We ran hybrid DFT (HSE06) on tetragonal Pd₅GeSi₄ [P4/mmm] and found that its calculated bandgap energy is 0.00 eV.
When monoclinic Cu₂SnSTeSe [P2₁] is calculated with TM (remark: doubtful: the gap is so narrow that the bands may be crossed or inverted), the calculated bandgap energy is 0.03 eV.
When rhombohedral AcTlSe₂ [R3̄m] is calculated with hybrid DFT (HSE06), the calculated bandgap energy is 2.45 eV.
When Rb2Te5 [C2/m] is calculated with hybrid DFT (HSE06), the calculated bandgap energy is 0.92 eV.
We ran CAM-B3LYP on tetragonal Mg₂GeSiAs₄ [I4̄] (same cell size and shape as Mg₂SnSiAs₄) and found that its calculated bandgap energy is 3.98 eV.
We ran DFT-LDA on trigonal Mg₂STe [P3m1] and found that its calculated bandgap energy is 1.35 eV.
When tetragonal Y₂AgO₂ [I4/mmm] is calculated with LDA (VWN), the calculated bandgap energy is 0.00 eV.
When trigonal Zr₃V₂CN₄ [P3m1] is calculated with hybrid DFT (HSE06), the calculated bandgap energy is 0.00 eV.
When orthorhombic YRuCu [Imma] is calculated with HISS, the calculated bandgap energy is 0.00 eV.
We ran DFT (r2SCAN) on orthorhombic CaLaIrCu [Amm2] and found that its calculated bandgap energy is 0.00 eV.
We ran revTPSS on rhombohedral Sr₂HgO₃ [R3̄m] (same cell size and shape as Ba₂HgO₃) and found that its calculated bandgap energy is 2.01 eV.
When LaHfN2 [R-3m] is calculated with DFT (PBEsol), the calculated bandgap energy is 0.00 eV.
When rhombohedral SrSiO₃ (strontium metasilicate) [R3̄] is calculated with hybrid DFT (HSE06), the calculated bandgap energy is 6.91 eV.
We ran hybrid DFT (HSE06) on β-cristobalite silicon dioxide [I4̄2d] (under uniaxial strain of +3% in the [100] direction) and found that its calculated bandgap energy is 7.41 eV. In the lab, unstrained SiO2 (quartz, P3121) shows a band gap of 9.3 eV (single crystal, 298 K, indirect).
When TiHf2NbC4 [Pmm2] is calculated with hybrid DFT (HSE06), the calculated bandgap energy is 0.00 eV.
We ran hybrid DFT (HSE06) on orthorhombic Pd₅Cd [Cmmm] and found that its calculated bandgap energy is 0.00 eV.